Crystal	Space group	System	Functional	Remark	Result
PdSc<sub>2</sub>Mg<sub>2</sub>(1 1 0) surface	I4/mmm	9.2 Å film	r2SCAN	doubtful	average DOS within approximately ±0.2 eV of the Fermi level 0.658 states/eV per atom
VTi<sub>2</sub>Si<sub>2</sub>(1 0 0) surface	P4/mbm	6.4 Å film	r2SCAN	doubtful	γ<sub>surf</sub> 2.55 J m⁻²